Calculated properties

Q: What does HSE06 ΔSCF on r2SCAN+rVV10 geometries give for an F atom (bonded to Ti of the surface) of reacted ClF3 (split into ClF2 (on O) and F (on Ti)) on clean anatase-TiO$_{2}$(101) slab (adsorbed at a surface density of 0.86 × 10¹⁴ per cm²) (remark: not checked against measurements; other products may be lower)?
A: The F 1s BE shift from the 3-atom average of F bonded to Cl in gas-phase ClF$_{3}$ is -3.73 eV.

Q: What does PBEsol ΔSCF on r2SCAN+rVV10 geometries give for an F atom (bonded to Ti of the surface; one of 3 alike) of reacted ClF3 (split into Cl (on Ti) and 3 × F (on Ti)) on bare TiN (100) substrate (adsorbed at a surface density of 0.86 × 10¹⁴ per cm²) (remark: not checked against measurements; other products may be lower)?
A: The ΔE$_{B}$(F 1s) + Φ(adsorbate-free surface), relative to the average over 3 F bonded to Cl in gaseous ClF$_{3}$ is -6.38 eV.

Q: What does r2SCAN ΔSCF on r2SCAN+rVV10 geometries give for an F atom (bonded to Al of the surface) of reacted BF3 (split into BF2 (on Al and N) and F (on Al)) on bare AlN(10-10) (coverage 1.08 per nm²) (remark: not checked against measurements; other products may be lower)?
A: The F 1s BE shift (reference: F attached to B in BF$_{3}$ vapor) is -5.57 eV, the initial-state contribution to the fluorine 1s chemical shift from fluorine bonded to boron in BF$_{3}$ vapour is -3.34 eV and the F 1s core-level shift minus its initial-state part, relative to F bonded to B in gas-phase BF$_{3}$ is -2.23 eV.

Task: estimate the r2SCAN ΔSCF on r2SCAN+rVV10 geometries result for an F atom (bonded to C; accepting an H bond from O; one of 2 alike) of intact adsorbed CF2 on hydroxylated MgO(111), with 13.1 bridging OH per nm² (coverage 1.09 per nm²) (remark: not checked against measurements; at best metastable, as a reacted form is lower).
Answer: F 1s BE shift (reference: F attached to C in CF$_{2}$ vapor) -6.58 eV, initial-state contribution to the fluorine 1s chemical shift from fluorine bonded to carbon in CF$_{2}$ vapour -4.82 eV and F 1s core-level shift minus its initial-state part, relative to F bonded to C in gas-phase CF$_{2}$ -1.76 eV

Task: estimate the PBEsol ΔSCF on r2SCAN+rVV10 geometries result for an F atom (in C4F5; bonded to C; F-C 1.36 Å; one of 3 alike) of reacted hexafluorobutadiene (split into F (on Hf) and C4F5 (on O)) on hydroxyl-terminated monoclinic HfO$_{2}$ ($\bar{1}$11) (terminal OH: 2.3 nm⁻², bridging OH: 2.3 nm⁻², H$_{2}$O: 2.3 nm⁻²) (adsorbed at a surface density of 0.76 × 10¹⁴ per cm²) (remark: not checked against measurements; other products may be lower).
Answer: core-level F 1s binding-energy shift (relative to F bonded to C in gaseous C4F6, a weighted mean over 6 such atoms) -2.38 eV

Q: What does PBEsol ΔSCF on r2SCAN+rVV10 geometries give for an F atom (bonded to Si of the surface; one of 3 alike) of reacted ClF3 (split into Cl (on Si) and 3 × F (on Si)) on clean NiSi(010) surface (indexed in Pnma with b as the shortest axis) (adsorbed at a surface density of 0.89 × 10¹⁴ per cm²) (remark: not checked against measurements; the thin slab distorts; the surface is metastable, as it has a lower form; other products may be lower)?
A: The ΔE$_{B}$(F 1s) + Φ(adsorbate-free surface), relative to the average over 3 F bonded to Cl in gaseous ClF$_{3}$ is -3.59 eV.

Q: What does HSE06 ΔSCF on r2SCAN geometries give for F on O's site next to Si on Hf's site in HfSiO4 in I41/amd (charge +1, atom: F with 1 Si at 1.65 Å and 1 Hf at 2.44 Å, part of the defect) (remark: such values missed their lab check, which had only other elements)?
A: The F 1s core-level binding energy shift relative to substitutional F on the O site in charge state +1 is -0.91 eV.

Q: What does PBEsol ΔSCF on r2SCAN+rVV10 geometries give for an F atom (bonded to Al of the surface; accepting 2 H bonds from O) of reacted HF (split into F (on Al) and H (on O)) on hydroxylated α-Al2O3(1-102), with 4.1 terminal OH and 4.1 bridging OH per nm² (coverage 0.82 per nm²) (remark: not checked against measurements; other products may be lower)?
A: The F 1s BE shift (reference: F attached to H in HF vapor) is -4.44 eV.

Task: estimate the r2SCAN ΔSCF result for a F$_{i}$-Si$_{C}$ pair in 4H-SiC (4H polytype, charge +1, on the C site with 4 Si at 1.89 Å, atom: F with 2 Si at 1.64 to 1.67 Å, part of the defect) (remark: such values missed their lab check, which had only other elements).
Answer: F 1s core-level binding energy shift relative to substitutional F on the C site in charge state +1 0.41 eV, initial-state contribution to the F 1s core-level shift relative to substitutional F on the C site in charge state +1 0.01 eV and F 1s XPS shift due to final-state effects (referenced to fluorine substituting for carbon in the +1 charge state) 0.40 eV

Q: What does r2SCAN ΔSCF on r2SCAN+rVV10 geometries give for an F atom (bonded to C; F-C 1.32 Å; one of 3 alike) of intact adsorbed hexafluoroacetylacetone (enol) on beta-Ga$_{2}$O$_{3}$ (010) (clean surface) (adsorbed at a surface density of 0.73 × 10¹⁴ per cm²) (remark: not checked against measurements; the surface is metastable, as it has a lower form; at best metastable, as a reacted form is lower; a bond of the surface opens)?
A: The core-level F 1s binding-energy shift relative to F bonded to C in gaseous Hhfac, a mean over 3 such atoms is -0.06 eV, the initial-state part of the F 1s shift (relative to F bonded to C in gaseous Hhfac, a mean over 3 such atoms) is 0.78 eV and the final-state (screening) part of the F 1s shift (relative to F bonded to C in gaseous Hhfac, a mean over 3 such atoms) is -0.84 eV.

Task: estimate the r2SCAN ΔSCF on r2SCAN+rVV10 geometries result for an F atom (bonded to S; one of 2 alike) of intact adsorbed SF4 on Ru(0001) with a quarter monolayer of atomic oxygen adsorbed at hcp hollows in a (2×2) arrangement (adsorbed at a surface density of 0.99 × 10¹⁴ per cm²) (remark: not checked against measurements; at best metastable, as a reacted form is lower; a bond of the surface opens).
Answer: E$_{B}$(F 1s) plus adsorbate-free surface work function, minus E$_{B}$ of F bonded to S in gaseous SF$_{4}$ (F–S 1.56 Å) -5.05 eV, initial-state part of the F 1s shift (relative to F bonded to S in gaseous SF4, F-S 1.56 Å, after adding the adsorbate-free surface's work function) -1.60 eV and final-state (screening) part of the F 1s shift (relative to F bonded to S in gaseous SF4, F-S 1.56 Å, after adding the adsorbate-free surface's work function) -3.45 eV

Q: What does PBEsol ΔSCF on r2SCAN+rVV10 geometries give for an F atom (bonded to Ir of the surface) of reacted hexafluorobutadiene (split into F (on Ir) and C4F5 (on Ir and O)) on Ir(111)-(2×2) with 0.25 ML of O in fcc sites (adsorbed at a surface density of 0.98 × 10¹⁴ per cm²) (remark: not checked against measurements; other products may be lower)?
A: The E$_{B}$(F 1s) plus adsorbate-free surface work function, minus E$_{B}$ of F bonded to C in gaseous C$_{4}$F$_{6}$ (F–C 1.31 Å) is -6.75 eV.

Task: estimate the r2SCAN ΔSCF on r2SCAN+rVV10 geometries result for an F atom (bonded to Si of the surface) of adsorbed atomic F on H-terminated Si(100)-(2×1) (one H per dimer atom) (adsorbed at a surface density of 0.85 × 10¹⁴ per cm²) (remark: not checked against measurements; a bond of the surface opens).
Answer: F 1s BE shift (reference: F attached to H in HF vapor) -4.08 eV, initial-state contribution to the fluorine 1s chemical shift from fluorine bonded to hydrogen in HF vapour -0.09 eV and F 1s core-level shift minus its initial-state part, relative to F bonded to H in gas-phase HF -3.99 eV

Task: estimate the r2SCAN ΔSCF on r2SCAN+rVV10 geometries result for an F atom (bonded to B; one of 3 alike) of intact adsorbed BF3 on Si0.5Ge0.5(100), with OH on each dimer's Si and H on its Ge, on alternate sides of the row (coverage 0.82 per nm²) (remark: not checked against measurements; one random arrangement of the alloy).
Answer: F 1s BE shift (reference: F attached to B in BF$_{3}$ vapor) -4.13 eV, initial-state contribution to the fluorine 1s chemical shift from fluorine bonded to boron in BF$_{3}$ vapour -1.78 eV and F 1s core-level shift minus its initial-state part, relative to F bonded to B in gas-phase BF$_{3}$ -2.35 eV

Task: estimate the RPBE ΔSCF on r2SCAN+rVV10 geometries result for an F atom (bonded to C; F-C 1.35 Å; one of 2 alike) of intact adsorbed hexafluorobutadiene on bare cubic TaN(100), distorted (coverage 0.65 per nm²) (remark: not checked against measurements; the thin slab distorts; the surface is metastable, as it has a lower form; the slab is probably too thin, so it may be 0.4 eV off; at best metastable, as a reacted form is lower).
Answer: E$_{B}$(F 1s) plus adsorbate-free surface work function, minus E$_{B}$ of F bonded to C in gaseous C$_{4}$F$_{6}$ (F–C 1.35 Å) -3.18 eV

Task: estimate the r2SCAN ΔSCF on r2SCAN+rVV10 geometries result for an F atom (bonded to Si, and to Mo of the surface) of intact adsorbed SiF2 on bare Mo(110) (coverage 0.89 per nm²) (remark: not checked against measurements).
Answer: F 1s BE shift (after adding the work function of the surface without adsorbates, reference: F attached to Si in SiF$_{2}$ vapor) -3.29 eV, F 1s BE shift, initial-state part (adsorbate-free surface WF added, reference: F bonded to Si in gas-phase SiF$_{2}$) 0.11 eV and F 1s BE shift due to final-state effects, referenced to F bound to Si in SiF$_{2}$ vapor (WF of the adsorbate-free surface added to the BE) -3.40 eV

Q: What does PBEsol ΔSCF on r2SCAN+rVV10 geometries give for an F atom (bonded to W; accepting 2 H bonds from O) of intact adsorbed WF6 on OH/NH-terminated β-Si$_{3}$N$_{4}$(0001) with 6.0 OH nm⁻² and 6.0 NH nm⁻² (adsorbed at a surface density of 0.67 × 10¹⁴ per cm²) (remark: not checked against measurements; the surface is metastable, as it has a lower form; a bond of the surface opens)?
A: The F 1s BE shift (reference: F attached to W in WF$_{6}$ vapor) is -3.03 eV.

Q: What does PBEsol ΔSCF on r2SCAN+rVV10 geometries give for an F atom (bonded to Cl) of intact adsorbed ClF3 on hydroxylated w-ZnO(0001) with a bridging OH coverage of 5.6 nm⁻² (adsorbed at a surface density of 0.92 × 10¹⁴ per cm²) (remark: not checked against measurements; the slab has an unscreened polarization field; partly dissociated, with a bond stretched by over 18%; at best metastable, as a reacted form is lower; a bond of the surface opens; less sure, as electrons probably drifted into a level that the hole pulls down)?
A: The F 1s core-level binding energy shift ΔE$_{B}$ referenced to F in the 1.71 Å F–Cl bond of the free ClF$_{3}$ molecule is -4.18 eV.

Task: estimate the PBEsol ΔSCF on r2SCAN+rVV10 geometries result for an F atom (bonded to Pt of the surface) of the adsorbed product of the step MoF6 → MoF5* + F* on bare Pt(111) slab (adsorbed at a surface density of 0.94 × 10¹⁴ per cm²) (remark: not checked against measurements; the program warned about the relaxation's electronic state; the product may have lower forms).
Answer: F 1s BE shift (after adding the work function of the surface without adsorbates, reference: F attached to Mo in MoF$_{6}$ vapor) -5.79 eV

Q: What does r2SCAN ΔSCF on r2SCAN+rVV10 geometries give for an F atom (in F4S; bonded to S, and to La of the surface; F-S 1.58 Å, F-surface La 3.00 Å) of reacted SF6 (split into F4S (on La) and 2 × F (on La)) on bare h-La$_{2}$O$_{3}$(0001) (adsorbed at a surface density of 0.83 × 10¹⁴ per cm²) (remark: not checked against measurements; other products may be lower; a little less sure, as it converged slowly)?
A: The F 1s BE shift (reference: F attached to S in SF$_{6}$ vapor) is -1.79 eV and the F 1s core-level shift minus its initial-state part, relative to F bonded to S in gas-phase SF$_{6}$ is -1.79 eV.

Q: What does RPBE ΔSCF on r2SCAN+rVV10 geometries give for an F atom (bonded to C, and to Ti of the surface) of intact adsorbed hexafluoroacetylacetone (enol) on clean C54-TiSi$_{2}$(001) (adsorbed at a surface density of 0.64 × 10¹⁴ per cm²) (remark: not checked against measurements; the thin slab distorts; the surface is metastable, as it has a lower form)?
A: The core-level F 1s binding-energy shift (relative to F bonded to C in gaseous Hhfac, a mean over 3 such atoms, after adding the adsorbate-free surface's work function) is -2.51 eV.

Q: What does PBEsol ΔSCF on r2SCAN+rVV10 geometries give for an F atom (bonded to C, and to Zr of the surface) of intact adsorbed octafluorocyclobutane on hydroxylated ($\bar{1}$11) surface of monoclinic ZrO$_{2}$ with 4.5 bridging OH groups per nm² (adsorbed at a surface density of 0.75 × 10¹⁴ per cm²) (remark: not checked against measurements)?
A: The F 1s BE shift (reference: F attached to C in C$_{4}$F$_{8}$ vapor) is -0.88 eV.

Q: What does RPBE ΔSCF on r2SCAN+rVV10 geometries give for an F atom (bonded to Ta; one of 3 alike) of intact adsorbed TaF5 on bare CoSi2(111), ending in a Si-Co-Si trilayer (coverage 0.91 per nm²) (remark: not checked against measurements; partly dissociated, with a bond stretched by over 18%)?
A: The ΔE$_{B}$(F 1s) + Φ(adsorbate-free surface), relative to the average over 5 F bonded to Ta in gaseous TaF$_{5}$ is -2.90 eV.

Q: What does CCSD(T) with a fixed core hole on r2SCAN+rVV10 geometries give for an F atom (bonded to C; one of 2 alike) of gaseous difluoromethane (CH2F2) (isolated gas-phase molecule)?
A: The F 1s BE shift (reference: F attached to H in HF vapor) is -0.54 eV.